DFT results

Crystal; Space group; Case; measured; Method; Remark; Static dielectric constant κ
Sr2NCl; R-3m; -; -; PBE; -; 15.9
orthorhombic SiS2; Ibam; -; -; PBE+D3(BJ); -; 5.5
Al4PAs3; R3m; +3% biaxial strain in the (0001) plane, other dimensions held; -; PBEsol; -; 11.9
wurtzite MgO; P6₃mc; +1.8% shear deformation between [11̄00] and [0001]; unstrained MgO (phase not stated): static permittivity 9.8 (single crystal, 80 K, at 8 GHz); PBE; -; 6.1
rock salt PbTe; -; -; static permittivity 414 (298 K); LDA; doubtful; 192.7
PbFCl-type BaBrF; -; +2.4% axial strain along [110] at fixed cross-section; -; PBEsol; -; 9.9
Au₂S₄W; P4̄2m; -3% uniaxial deformation along [110]; -; PBE+D3(BJ); doubtful; 7.9
B1 BrRb; -; -; static permittivity 4.8; PBEsol; -; 5.2